DFT results

r2SCAN meta-GGA gives CeFeRuB₆ (No. 44) a formation enthalpy of -0.48 eV/atom. r2SCAN+D4 predicts that SbOCl₃ (No. 217) has a V/N of 23.5 Å3/atom. HSE06 hybrid DFT predicts that CaLaAlO₄ (No. 107) has a magnetic moment per atom of 0.00 Bohr magnetons per atom. r2SCAN meta-GGA predicts that BaMnCuAs₂ (No. 129) has a formation enthalpy of -0.80 eV/atom.